Simulation summary

- reaction Ru(C2H5)Cp(CO)2* + O* → Ru(C2H4)Cp(CO)2* + OH* on Ru(10-15): harmonic transition-state theory on rev-vdW-DF2 (remark: this method missed its lab check on barriers; an adsorbate's ring lies on the surface, and has nearly left its metal) log10 of the reverse rate constant in s⁻¹ at 300 °C, per site at unit coverages -16.0
- HI* + O* → OH* + I* on the mixed cobalt–silicon-terminated (110) surface of CoSi2: harmonic transition-state theory on rev-vdW-DF2 (remark: this method missed its lab check on barriers) log10 of the reverse rate constant in s⁻¹ at 300 °C, per site at unit coverages 8.2
- the reaction IrCp(CO)2* → Ir(cyclo[CCHCHCHCH])(CO)2* + H* on Ir(211): harmonic transition-state theory on r2SCAN+rVV10//rev-vdW-DF2 (remark: the same calculation in rev-vdW-DF2 missed its lab check on barriers; an adsorbate's ring lies on the surface, and has nearly left its metal; it probably has a faster way to split) log10 of the reverse rate constant in s⁻¹ at 300 °C, per site at unit coverages -0.5
- H transfer to the surface (SiH2I2* → SiHI2* + H*) on the Si-terminated (112) slab of tetragonal MoSi2 with a preadsorbed Br layer of 6.5 atoms nm⁻², 1.24 nm² cell: harmonic transition-state theory on rev-vdW-DF2 (remark: this method missed its lab check on clean surfaces' barriers; the surface itself rearranges; the layer rearranges into a higher form than its reference, and a lower one may exist; the layer has a lower arrangement that the search missed) log10 of the reverse rate constant in s⁻¹ at 300 °C, per site at unit coverages 0.3
- bond-breaking step MoCl5* → MoCl4* + Cl* on chlorine-precovered molybdenum (321), 7.2 Cl nm⁻², 1.11 nm² cell: harmonic transition-state theory on optB88-vdW//rev-vdW-DF2 (remark: the same calculation in rev-vdW-DF2 missed its lab check on clean surfaces' barriers; the layer rearranges into a higher form than its reference, and a lower one may exist; an adsorbed state may be short-lived; it may split as it lands; the barrier may be too high, as the path starts above the reactants' lowest state; no saddle was found on the path) log10 of the reverse rate constant in s⁻¹ at 300 °C, per site at unit coverages -6.6
- the reaction MoO2Br2* + Si* → MoO2Br* + SiBr* on Si-terminated Mo3Si(110) precovered with 17.7 Si per nm², 1.35 nm² cell: harmonic transition-state theory on RPBE//rev-vdW-DF2 (remark: the surface itself rearranges; the layer rearranges into a higher form than its reference, and a lower one may exist; the search may have missed a lower arrangement of the layer; a lower path, on which other bonds change too, may exist) log10 of the reverse rate constant in s⁻¹ at 300 °C, per site at unit coverages -0.2
- Rh(cyclohexa-1,3-diene)_ads + O_ads → Rh(cyclo[CH2CHCHCHCHCH])_ads + OH_ads on the (211) facet of rhodium, chd: 1,3-cyclohexadiene: harmonic transition-state theory on RPBE//rev-vdW-DF2 (remark: an adsorbate's ring lies on the surface, and has nearly left its metal) log10 of the reverse rate constant in s⁻¹ at 300 °C, per site at unit coverages 1.0